First-principles data

[DFT-r2SCAN] orthorhombic OsLi3O4 (Cmmm, orthorhombic): spectral width of the transparent region above the lowest plasmon frequency = 0.00 eV, hyperbolic window width ΔE = 0.54 eV, metric chroma (C*) = 21, L* = 55, red–green coordinate a* = 21, b* color value (+ yellow, − blue) = 4
[DFT-r2SCAN] tetragonal GaBa5 (P4/mmm, tetragonal): E_form = -0.15 eV per atom
[DFT-r2SCAN] orthorhombic ReSr3N4 (Fmm2, orthorhombic): magnetization M = 0.00 μ_B/atom
[r²SCAN+rVV10] orthorhombic Na2KPO4 (Pmn2_1, orthorhombic): D_calc = 2.67 g/cm^3, energy above the lowest-energy combination of other phases = 11 meV atom⁻¹, atomization energy per atom = 4.67 eV per atom
[DFT-HSE06] tetragonal TlSeCN (P4/nmm, tetragonal): theoretical smallest direct band-gap energy Eg,dir = 3.18 eV
[an independent-particle absorption spectrum (r²SCAN, shifted to HSE06's gap)] rhombohedral GaYS2 (R3m, rhombohedral): high-frequency dielectric constant ε∞ in the independent-particle approximation = 7.19, Δn(ω→0) in the IPA = 0.116, long-wavelength refractive index (IPA) = 2.68, spread in the absorption edge across light polarizations = 0.08 eV, theoretical blueshift of the optical absorption onset from the electronic band gap = 1.10 eV
[a calculation of effective masses (r²SCAN on HSE06's structure, without spin-orbit coupling)] orthorhombic ZrCuTlSe3 (Cmcm, orthorhombic): average hole effective mass = 0.51 m_e, electron density-of-states effective mass = 1.01 m_e, electron effective mass in the lightest direction = 0.28 m_e, heaviest principal electron mass = 2.99 m_e, splitting between the lowest and next conduction bands at the conduction band minimum = 0.23 eV, hole DOS mass = 1.19 m_e
[DFT (LDA)] orthorhombic AlBeB2 (Cmcm, orthorhombic): D_calc = 2.98 g/cm^3, N(EF) = 0.18 per eV per atom
[r²SCAN+rVV10] Ba2N2Cl (C2/c): net transport spin polarization along the majority-spin direction = 1 %, rms electron velocity at the Fermi level = 4.02 10⁵ m/s, ħω_p (minimum over directions) = 0.23 eV, bulk resistivity times mean free path, ρ0λ = 43.4 10⁻¹⁶ Ω m², (ρλ)_min (best transport axis) = 17.7 10⁻¹⁶ Ω m², largest principal plasma frequency = 3.99 eV
[r²SCAN+rVV10] InZrS3Cl (P21/m): barrier height for layer gliding = 5.51 meV Å⁻², interlayer sliding barrier (at the harder gap if there are two) = 5.51 meV Å⁻²
[optB86b-vdW] trigonal Mg4Bi2Te3I2 (P-3m1, trigonal): mean atomic volume = 31.0 Å³/atom
[r²SCAN, of the electrons alone, at long wavelengths] Rb3Nb(O2)4 (I-42m): refractive index = 1.634, double refraction = 0.001
[HSE06+D3] P2S (Cmcm): theoretical smallest direct band-gap energy Eg,dir = 1.01 eV, D_calc = 2.53 g/cm^3
[r²SCAN+rVV10, for the best-conducting or the mean polarisation] hexagonal Li2BC (P-6m2, hexagonal): photon energy at which the imaginary part of the interband dielectric function reaches 1 (highest-conductivity polarization or polarization average) = 1.79 eV, lowest plasmon excitation energy (polarization-averaged or polarized along the best-conducting direction) = 5.55 eV
[DFT-HSE06] trigonal ZrLi2F6: E_form = -3.58 eV per atom
[DFT-r2SCAN] rhombohedral MoLiN2 (R3m, rhombohedral) (remark: the magnetic order is undecided): magnetization M = 0.07 μ_B/atom
[Boltzmann transport at a constant relaxation time (r²SCAN's bands fitted to HSE06's, with spin-orbit coupling)] wurtzite CuH: n-type PF_max (600 K, τ = 10 fs) = 25.7 μW/(cm K²), (S²σ)_max for electron doping along the highest-PF axis (CRTA, τ = 10 fs, T = 600 K) = 63.6 μW/(cm K²), maximum p-type power factor at 600 K (τ = 10 fs) = 63.0 μW/(cm K²), (S²σ)_max for hole doping along the highest-PF axis (CRTA, τ = 10 fs, T = 600 K) = 86.4 μW/(cm K²), electron transport effective mass at 600 K and a carrier density of 10²¹ cm⁻³ = 0.35 m_e, thermoelectric power for 10²¹ electrons/cm³ at 600 K assuming a constant relaxation time = -54 μV/K
[r²SCAN+rVV10] trigonal Mn2SrP2 (P-3m1, trigonal): magnetization M = 0.00 μ_B/atom
[DFT-r2SCAN] BeWN2 (P-6m2): E_form = -0.68 eV per atom
[DFT-r2SCAN] Ba3Al2Ge2 (Immm): r2SCAN square-wire resistivity ρ (w = 8 nm, T = 300 K) = 62.7 μΩ cm
[DFT-r2SCAN] hexagonal RhSCl (P6_3mc, hexagonal): mean atomic volume = 20.5 Å³/atom
[DD-r²SCANH with spin-orbit coupling] monoclinic BaN6 (C2/m, monoclinic): minimum direct energy gap less the fundamental gap with the dielectric-dependent hybrid DD-r²SCANH = 0.00 eV
[DFT-r2SCAN] PdPt (P63/mmc): mean atomic volume = 15.1 Å³/atom
[DFT-r2SCAN] L21 AlHfCu2: fraction of incident solar radiation absorbed by a flat surface = 47 %, localised surface plasmon Q factor (−ε1/ε2) for 800 nm light = 0.00, reflectance (800 nm) = 52 %, visible light transmission (VLT) at 10 nm film thickness = 32 %
[PBEsol, at 300 K with vibrations] cubic TaH2 (Fm-3m, cubic): V(300 K) from PBEsol including phonons = 7.76 Å³/atom
[DFT-r2SCAN] CaGeN2 (Pna21): E_form = -0.79 eV per atom
[DFT-r2SCAN] tetragonal HgLiS (I4/mmm, tetragonal): magnetization M = 0.00 μ_B/atom
[r²SCAN+rVV10] schiavinatoite (NbBO4): magnetization M = 0.00 μ_B/atom
[r²SCAN+rVV10] tetragonal GaCuGeTe4 (I-4, tetragonal): mean atomic volume = 28.9 Å³/atom
[r²SCAN+rVV10] tetragonal Ni2Tl2Te3 (I4/mmm, tetragonal) (remark: the magnetic order is undecided): magnetization M = 0.00 μ_B/atom
[DFT-HSE06] rhombohedral PtMgF6 (R-3, rhombohedral): theoretical E_gap = 4.73 eV
[DFT-r2SCAN] Li5VB4 (R-3m): r2SCAN square-wire resistivity ρ (w = 8 nm, T = 300 K) = 16.6 μΩ cm